First-principles data

Co3Ag3Sb4 in Pm, no. 6, no spin by r2SCAN+rVV10 -> formation energy -0.01 eV atom⁻¹
Cu3InO6 in R-3m, no. 166 by DFT-r2SCAN -> formation energy -0.69 eV atom⁻¹
Zn2ScSbN4 in Pm by r2SCAN+rVV10 -> formation energy -0.46 eV atom⁻¹
Cr2Mn4GeSiC2 in Amm2, no. 38 by DFT-r2SCAN -> formation energy -0.15 eV atom⁻¹
Cu3SiO5 in Pc, no. 7 by DFT-r2SCAN -> formation energy -1.49 eV atom⁻¹
iron ditelluride (FeTe2) in C2/m, no. 12 by DFT-r2SCAN -> formation energy -0.03 eV atom⁻¹ [observed: FeTe2 (ε, Pnnm): formation enthalpy -17.3 kcal/mol (298 K)]
Y2AgNiO5 in P2_1/c, no. 14 by r2SCAN+U -> formation energy -2.47 eV atom⁻¹
Ca5NiPd2N2 in P4/mmm by DFT-r2SCAN -> formation energy -0.72 eV atom⁻¹
NiPd3O4 in P2/m by r2SCAN+U+rVV10 -> formation energy -0.71 eV atom⁻¹
GaHf2O4 in Pm, no. 6 by DFT-r2SCAN -> formation energy -3.17 eV atom⁻¹
LiCl in P63mc by DFT-r2SCAN -> formation energy -2.07 eV atom⁻¹ [observed: LiCl (cubic, Fm-3m): formation enthalpy -408 kJ/mol]
LaNiMn2N3 in Cmcm, no. 63 by DFT-r2SCAN -> formation energy -0.79 eV atom⁻¹
Nb10Ge7 in P-31m by DFT-r2SCAN -> formation energy -0.52 eV atom⁻¹
Mn2AlGe2 in P4/nmm, no. 129 by DFT-r2SCAN -> formation energy -0.12 eV atom⁻¹
Sc4C3 in I-43d, no. 220 by DFT-r2SCAN -> formation energy -0.64 eV atom⁻¹
Cu5C2S in P1 by DFT-r2SCAN -> formation energy -0.03 eV atom⁻¹
Lu2NiO4 in P2_1/c, no. 14 by r2SCAN+U -> formation energy -3.06 eV atom⁻¹
CoAlCrBSe6 in C2/m, no. 12 by r2SCAN+rVV10 -> formation energy -0.53 eV atom⁻¹
Ta3Te5 in C2/m by r2SCAN+rVV10 -> formation energy -0.38 eV atom⁻¹
Zr2CrAg in I4/mmm by DFT-r2SCAN -> formation energy 0.12 eV atom⁻¹
Be4NiO5 in R3m, no. 160 by DFT-r2SCAN -> formation energy -2.52 eV atom⁻¹
Be3B2C in Pnma, no. 62 by DFT-r2SCAN -> formation energy -0.10 eV atom⁻¹
SrCuC in C2/m, no. 12 by DFT-r2SCAN -> formation energy -0.03 eV atom⁻¹
RhSb in P6_3/mmc, no. 194, no spin by r2SCAN+rVV10 -> formation energy -0.52 eV atom⁻¹